With HSE06, we obtain for Cu2MgGeSe4 in I-42m (-1.5% [001] uniaxial strain) a calculated lowest direct bandgap of 1.333 eV, an energy difference ΔE with respect to the unstrained lattice of 0.710 meV/atom and a uniaxial tensile stress (negative in compression) of -0.591 GPa.

Calculations on ordered TiPtGe0.5Si0.5 in P-4m2 (under biaxial strain of +2.4% in the (001) plane) with HSE06 yield a calculated lowest direct bandgap of 1.503 eV.

With r²SCAN, we obtain for NaHClBr in Cm a calculated lowest direct bandgap of 5.327 eV.

With HSE06+D3(BJ), we obtain for ordered In2Se2.5S0.5 in Cm (under uniaxial strain of +2.4% in the [010] direction, other dimensions fixed) a calculated lowest direct bandgap of 1.176 eV, an energy difference ΔE with respect to the unstrained lattice of 4.525 meV/atom and a uniaxial tensile stress (negative in compression) of 2.432 GPa.

With DD-r²SCANH, we obtain for SiBr2Cl in C2/m (at 2 GPa) a calculated lowest direct bandgap of 6.982 eV.

Calculations on CsAuPbTe2 in Cmme with r²SCAN+D3(BJ) yield a calculated lowest direct bandgap of 0.995 eV.

Calculations on N2S3O in Cc (at 8 GPa) with r²SCAN+D3(BJ) yield a calculated lowest direct bandgap of 2.161 eV.

With r²SCANh, we obtain for ordered Mg0.75Zn0.25O in Pmmm a calculated lowest direct bandgap of 5.257 eV.

With DD-r²SCANH, we obtain for PtK2S2 in Cmc2_1 a calculated lowest direct bandgap of 3.472 eV.

Calculations on TaLa2NaO6 in P2_1/c with DD-RSH-CAM yield a calculated lowest direct bandgap of 7.288 eV.

With HSE06, we obtain for cesium hexafluorozirconate in P-3m1 (at the lattice parameters of Cs2TiF6) a calculated lowest direct bandgap of 9.151 eV.

With HSE06, we obtain for Zn2C3 in C2/m a calculated lowest direct bandgap of 1.847 eV and a directional harmonic mean hole mass ⟨1/mh*⟩⁻¹ of 0.489 m_e.

With SCAN, we obtain for LaSH in P-6m2 a calculated lowest direct bandgap of 2.926 eV.

With GW (G0W0 from HSE06), we obtain for RbZnSb in P-6m2 a calculated lowest direct bandgap of 1.428 eV.

Calculations on Ac2Lu2Te5S in Cm with r²SCAN+D3(BJ)-ATM+SOC yield a calculated lowest direct bandgap of 0.861 eV.

With r²SCAN0, we obtain for Hf2ZrSSe5 in P3m1 (-0.5% [11-20] uniaxial strain) a calculated lowest direct bandgap of 2.531 eV.